DFT results

formula, symmetry, theory, result
La3Ni2PtRh6, R-3m, r²SCAN, "intraband plasma frequency 3.04 eV; rms Fermi velocity ⟨v_F²⟩^(1/2) 3.23 ×10⁵ m/s; ρ·λ 18.2 ×10⁻¹⁶ Ω m²; ħω_p,min 2.66 eV; ω_p,max 3.21 eV; product of resistivity and electron mean free path along the most favourable axis 17.2 ×10⁻¹⁶ Ω m²"
MgRhSb, Pnma, r²SCAN, unscreened Drude plasma energy 3.62 eV; minimum unscreened plasma energy over polarizations 2.62 eV; first (lowest) plasmon energy 16.30 eV; solar absorptivity of the opaque material 49 %; visible light transmittance of a 10 nm film 35 %; width of the photon-energy range with hyperbolic dispersion 0.00 eV
C4H6ClN3O5, Pca2_1, r2SCAN+rVV10, m_e* 7.40 mₑ
U2AmO6, P2, r2SCAN+U, m_e* (DOS) 5.3 mₑ; effective conduction band density of states (300 K) 3.1e+20 per cm³; ΔE to next CB (same spin) 0.00 eV; absolute energy difference between the majority- and minority-spin conduction band edges 0.77 eV; hole effective mass 4.6 mₑ; valence band DOS mass 2.5 mₑ
SrInPaO5, C2/c, r2SCAN shifted to the HSE06 gap, refractive index n for 589 nm light polarised at 5° to the c axis 1.91; RI at 589 nm (almost normal to the bc plane) 1.92; b-axis refractive index at 589 nm 1.93
RaMoO4, I41/a, r2SCAN shifted to the HSE06 gap, n_o(589 nm) 1.97; refractive index at 589 nm for light polarized along c 1.94
Bi3Br7Te, P3m1, r2SCAN+rVV10 shifted to the HSE06 gap, long-wavelength index of refraction 2.49; electronic part of the relative permittivity (ε_el) 6.19; refractive index n (λ = 589 nm) 2.71; birefringence Δn at long wavelengths 0.076; Δn at 589 nm 0.117; Abbe number 8.1
Rb2MgI2Cl2, I4/mmm, HSE06, theoretical E_gap 4.65 eV
Na2Sc2ZrSe6, C2/m, r2SCAN+rVV10, magnitude of e²qQ/h at the Sc site 2.12 MHz; position of the highest-frequency peak in the scandium NQR spectrum 0.426 MHz; V_zz(Zr) -1.06 ×10²¹ V/m²; Zr-site field-gradient asymmetry parameter 0.55; magnitude of e²qQ/h at the Zr site 4.50 MHz; position of the highest-frequency peak in the zirconium NQR spectrum 1.28 MHz
AuBiSe3Sr, P2_1/m, r2SCAN+rVV10, magnitude of e²qQ/h at the Bi site 140 MHz; position of the highest-frequency peak in the bismuth NQR spectrum 23.1 MHz
CaLa2Mg3, P4/mmm, r²SCAN, ε_2 at 3 eV excluding the intraband (Drude) term 8.9; ε_2 at 5 eV excluding the intraband (Drude) term 3.8
AgSeTe2, I4mm, r2SCAN+rVV10, average Bader charge of Ag 0.24 e; average Bader charge of Te 0.08 e; average Bader charge of Se -0.40 e
CsF4IPb2, P4/mmm, r²SCAN, m_e* 0.37 mₑ
CeCm5N6, C2/m, r²SCAN, worst-axis ρ_0λ 268 ×10⁻¹⁶ Ω m²
Ge6Nd2Zn3, Cmcm, r²SCAN, Ge 4p PDOS per atom integrated over occupied states 3.0; DOS-weighted average of E − E_F over occupied Ge 4p states -3.39 eV
RbTlCeF6, P42nm, r²SCAN, minimum Ce–F interatomic distance 2.16 Å; minimum Tl–F interatomic distance 2.70 Å; minimum Rb–F interatomic distance 2.72 Å
AsBa2BiHg, Cmc2_1, r2SCAN+rVV10, volume 35.3 Å^3/atom
Cl7RbSb2, P-1, r2SCAN+rVV10, m_e* (DOS) 1.6 mₑ; effective conduction band density of states (300 K) 5.3e+19 per cm³; energy separation to the next conduction band 0.23 eV; hole effective mass 5.1 mₑ; valence band DOS mass 5.0 mₑ; valence band effective density of states N_v at 300 K 2.8e+20 per cm³
AsCa4ClTe2, P2/m, r2SCAN+rVV10, average Bader charge of Ca 1.47 e; average Bader charge of As -2.02 e; average Bader charge of Te -1.47 e; average Bader charge of Cl -0.92 e
CsMnTiOF5, Imma, r2SCAN+U, m_e*[100] 0.65 mₑ
Cu2Ga12Zn5, C2/m, r²SCAN, Cu 3d PDOS per atom integrated over occupied states 9.7; DOS-weighted average of E − E_F over occupied Cu 3d states -3.84 eV; Zn 3d PDOS per atom integrated over occupied states 9.9; DOS-weighted average of E − E_F over occupied Zn 3d states -7.88 eV; Ga 4s PDOS per atom integrated over occupied states 1.2; DOS-weighted average of E − E_F over occupied Ga 4s states -6.45 eV
Zr3InN, C2/m, r²SCAN, stiffness matrix element C11 240 GPa; stiffness matrix element C12 77.7 GPa; stiffness matrix element C13 62.5 GPa; stiffness matrix element C22 241 GPa; stiffness matrix element C23 117 GPa; stiffness matrix element C33 176 GPa
Au4Cu3Ti, Pmma, r²SCAN, "absorption cross section per particle volume (C_abs/V) for a small sphere immersed in water, 400 to 700 nm 11 μm²/μm³; absorption cross section per particle volume (C_abs/V) for a small sphere immersed in water, 700 to 1350 nm 4.7 μm²/μm³"
Rh3Sc, P6_3/mmc, r²SCAN, width of the photon-energy range with hyperbolic dispersion 0.00 eV; absorptive part ε_2 of the interband dielectric function averaged from 800 to 2500 nm 51
C20H20F6O4PS8, P-1, r2SCAN+rVV10, color coordinate L* 39; color coordinate a* -1; b* -13; chroma C* 13
CeMg3, Fm-3m, r²SCAN, shear modulus 30.5 GPa; Young's modulus E 71.7 GPa; lateral contraction ratio ν 0.18; crystallographic density D_x 3.45 g/cm^3; hydrostatic bulk modulus 37.0 GPa; Ranganathan–Ostoja-Starzewski anisotropy index 0.81
pseudowollastonite-type BaGeO3, -, r2SCAN shifted to the HSE06 gap, direct-transition absorption onset at α = 1 × 10⁴ cm⁻¹ 5.64 eV; theoretical blueshift of the absorption onset from the bandgap 0.23 eV; direct-transition absorption onset at α = 10 × 10⁴ cm⁻¹ 6.41 eV; direct contribution to the absorption coefficient at 589 nm 0.00 per μm; ideal solar conversion efficiency of a 0.5 micron thick PV cell without phonon-assisted absorption 0.0 %
Sc4Ir2Si, R-3m, r²SCAN, wavelength of the reflectance dip 440 nm; reflectance at the dip 39 %
Al3Au8La3, C2/m, r²SCAN, "ε_1 at 633 nm -4.6; optical dielectric constant (imaginary part, 633 nm) 15"
HfN2Sc, P6_3/mmc, r²SCAN, V_zz(Sc) -0.99 ×10²¹ V/m²; Sc-site field-gradient asymmetry parameter 0.00; magnitude of e²qQ/h at the Sc site 5.28 MHz; position of the highest-frequency peak in the scandium NQR spectrum 1.13 MHz; V_zz(Hf) 1.70 ×10²¹ V/m²; Hf-site field-gradient asymmetry parameter 0.00
CaGa2In2Ir, Pmma, r²SCAN, "absorption cross section per particle volume (C_abs/V) for a small sphere immersed in water, 400 to 700 nm 10 μm²/μm³; absorption cross section per particle volume (C_abs/V) for a small sphere immersed in water, 700 to 1350 nm 3.9 μm²/μm³"
Co2GePt2Si, P4mm, r²SCAN, average Bader volume per Co atom 10.6 Å^3; average Bader volume per Pt atom 18.2 Å^3; average Bader volume per Ge atom 12.3 Å^3; average Bader volume per Si atom 9.0 Å^3